transition-state theory on PBEsol with r2SCAN+rVV10's prefactor gives an adsorbed Ru monomer on a pseudomorphic Ta double layer on W(110) (remark: not checked against measurements; the added element's arrangement is assumed) an adatom hop rate per path along the easy diffusion direction at 25 °C of 29 s⁻¹, an adatom hop rate per path along the easy diffusion direction at 100 °C of 4200 s⁻¹, an adatom hop rate per path along the easy diffusion direction at 250 °C of 1.2e+06 s⁻¹ and an adatom hop rate per path along the easy diffusion direction at 400 °C of 2.9e+07 s⁻¹.
transition-state theory on RPBE with r2SCAN+rVV10's prefactor gives a lone Sb ad-atom on Cu(111) (remark: the same calculation in r2SCAN+rVV10 missed its lab check on barriers; only a scale, as the barrier is under 3 kT) an adatom hop rate per path along the easy diffusion direction at 25 °C of 3.2e+11 s⁻¹, an adatom hop rate per path along the easy diffusion direction at 100 °C of 4.4e+11 s⁻¹, an adatom hop rate per path along the easy diffusion direction at 250 °C of 6.3e+11 s⁻¹ and an adatom hop rate per path along the easy diffusion direction at 400 °C of 7.7e+11 s⁻¹.
transition-state theory on RPBE with r2SCAN+rVV10's prefactor predicts that one Mo adatom on Mo(110) with substitutional Ni at x = 0.25 in the first atomic layer (remark: not checked against measurements; the added element's arrangement is assumed) has an adatom hop rate per path along the easy diffusion direction at 25 °C of 0.0057 s⁻¹, an adatom hop rate per path along the easy diffusion direction at 100 °C of 5.2 s⁻¹, an adatom hop rate per path along the easy diffusion direction at 250 °C of 12000 s⁻¹ and an adatom hop rate per path along the easy diffusion direction at 400 °C of 910000 s⁻¹.
transition-state theory on r2SCAN+rVV10 with rev-vdW-DF2's prefactor gives a lone N adatom on the bare (001) facet of tetragonal W$_{2}$N (isotypic with β-Mo$_{2}$N) (remark: this method missed its lab check on barriers; the adatom is metastable, as it's lower once it enters or rearranges the surface; the slab's magnetism may be an artefact; the surface is metastable, as it has a lower form) an adatom hop rate per path along the easy diffusion direction at 25 °C of 33 s⁻¹, an adatom hop rate per path along the easy diffusion direction at 100 °C of 7100 s⁻¹, an adatom hop rate per path along the easy diffusion direction at 250 °C of 3.2e+06 s⁻¹ and an adatom hop rate per path along the easy diffusion direction at 400 °C of 9.2e+07 s⁻¹.
transition-state theory on RPBE with r2SCAN+rVV10's prefactor gives a single Cu adatom on Ru(0001) with Pd in a quarter of its top layer (remark: not checked against measurements; the added element's arrangement is assumed) an adatom hop rate per path along the easy diffusion direction at 25 °C of 3.2e+07 s⁻¹, an adatom hop rate per path along the easy diffusion direction at 100 °C of 3e+08 s⁻¹, an adatom hop rate per path along the easy diffusion direction at 250 °C of 3.7e+09 s⁻¹ and an adatom hop rate per path along the easy diffusion direction at 400 °C of 1.5e+10 s⁻¹.
transition-state theory on rev-vdW-DF2 with r2SCAN+rVV10's prefactor gives Sn on graphene (one adsorbed atom) (remark: the same calculation in r2SCAN+rVV10 missed its lab check on barriers; only a scale, as the barrier is under 3 kT) an adatom hop rate per path along the easy diffusion direction at 25 °C of 3.4e+11 s⁻¹, an adatom hop rate per path along the easy diffusion direction at 100 °C of 3.5e+11 s⁻¹, an adatom hop rate per path along the easy diffusion direction at 250 °C of 3.7e+11 s⁻¹ and an adatom hop rate per path along the easy diffusion direction at 400 °C of 3.8e+11 s⁻¹.
transition-state theory on rev-vdW-DF2 with r2SCAN+rVV10's prefactor predicts that a Cr adatom on bare TiN(100) (remark: the same calculation in r2SCAN+rVV10 missed its lab check on barriers; the program warned about an electronic state) has an adatom hop rate per path along the easy diffusion direction at 25 °C of 22000 s⁻¹, an adatom hop rate per path along the easy diffusion direction at 100 °C of 920000 s⁻¹, an adatom hop rate per path along the easy diffusion direction at 250 °C of 6.6e+07 s⁻¹ and an adatom hop rate per path along the easy diffusion direction at 400 °C of 7.1e+08 s⁻¹.
transition-state theory on r2SCAN+rVV10 gives an isolated W adatom on one pseudomorphic W layer grown on Ta(110) (remark: not checked against measurements; the added element's arrangement is assumed) an adatom hop rate per path along the easy diffusion direction at 25 °C of 1.6e-08 s⁻¹, an adatom hop rate per path along the easy diffusion direction at 100 °C of 0.00019 s⁻¹, an adatom hop rate per path along the easy diffusion direction at 250 °C of 8.2 s⁻¹ and an adatom hop rate per path along the easy diffusion direction at 400 °C of 3000 s⁻¹.
transition-state theory on RPBE with PBEsol's prefactor gives an isolated Ru adatom on a pseudomorphic Ir monolayer on Rh(111) (remark: not checked against measurements; functionals disagree on its spin; the added element's arrangement is assumed) an adatom hop rate per path along the easy diffusion direction at 25 °C of 5.4e+07 s⁻¹, an adatom hop rate per path along the easy diffusion direction at 100 °C of 5e+08 s⁻¹, an adatom hop rate per path along the easy diffusion direction at 250 °C of 6.3e+09 s⁻¹ and an adatom hop rate per path along the easy diffusion direction at 400 °C of 2.6e+10 s⁻¹.
transition-state theory on HSE06//r2SCAN+rVV10 with r2SCAN+rVV10's prefactor gives a single Al adatom on monolayer MoS2 under 1.5% of biaxial tension (remark: the same calculation in r2SCAN+rVV10 missed its lab check on barriers; the program warned about an electronic state; may depend on the cell and k-mesh) an adatom hop rate per path along the easy diffusion direction at 25 °C of 2.7e+08 s⁻¹, an adatom hop rate per path along the easy diffusion direction at 100 °C of 1.9e+09 s⁻¹, an adatom hop rate per path along the easy diffusion direction at 250 °C of 1.8e+10 s⁻¹ and an adatom hop rate per path along the easy diffusion direction at 400 °C of 6e+10 s⁻¹.
transition-state theory on r2SCAN+rVV10 gives a single Cu adatom on H-terminated Si(111) (one H per surface Si atom) (remark: this method missed its lab check on barriers; the adatom is metastable, as it's lower once it enters or rearranges the surface) an adatom hop rate per path along the easy diffusion direction at 25 °C of 9.6e+10 s⁻¹.
transition-state theory on r2SCAN+rVV10 predicts that a C adatom on bare TaC(100) (remark: this method missed its lab check on barriers) has an adatom hop rate per path along the easy diffusion direction at 25 °C of 0.076 s⁻¹, an adatom hop rate per path along the easy diffusion direction at 100 °C of 49 s⁻¹, an adatom hop rate per path along the easy diffusion direction at 250 °C of 79000 s⁻¹ and an adatom hop rate per path along the easy diffusion direction at 400 °C of 4.8e+06 s⁻¹.